According to r2SCAN, CdPbBiSb (I212121) has a DOS within ~0.2 eV of EF of 0.117 states/eV per atom.
At the PBEsol level, Mn2CoAl3 (P4/mmm, No. 123) ((001) plane strained biaxially by -1.5%) shows a DOS within ~0.2 eV of EF of 0.449 states/eV per atom, an electron spin polarization in an energy window around EF of -25.07 %, a largest atomic spin magnetic moment of 2.264 μB, a MAE (positive for easy axis) of 0.105 meV atom⁻¹, an E_MCA/V (easy axis positive) of 1.391 MJ/m³ and a μ_orb of the most magnetic element of 0.027 μB.
According to SG4, TaWIrRh5 (Amm2, No. 38) has a DOS within ~0.2 eV of EF of 0.561 states/eV per atom.
At the TM level, CaLaIrZn (Amm2) (-2.25% uniaxial strain along [001], other dimensions held) shows a DOS within ~0.2 eV of EF of 0.665 states/eV per atom and a Fermi-surface average of vF of 3.619 10⁵ m/s.
According to GFN1-xTB (tight binding), AgCu2I4 (P-42m) (+2% biaxial strain in the (110) plane) has a DOS within ~0.2 eV of EF of 1.266 states/eV per atom, an elastic strain energy of 3.440 meV atom⁻¹ and a direction-averaged in-plane stress σip (positive for tension) of 0.743 GPa.
According to WC, Pd5Cu3 (P4/mmm) (+1.5% shear strain between [100] and [001]) has a DOS within ~0.2 eV of EF of 1.146 states/eV per atom.
According to PBEsol, Nb3Si2 (P4/mbm, No. 127) ((110) plane strained biaxially by -1%) has a DOS within ~0.2 eV of EF of 0.701 states/eV per atom, an elastic strain energy of 4.249 meV atom⁻¹ and a direction-averaged in-plane stress σip (positive for tension) of -4.033 GPa.
According to PBEsol, ZrTaW2C4 (C2/m, No. 12) (external pressure of 3 GPa) has a DOS within ~0.2 eV of EF of 0.242 states/eV per atom.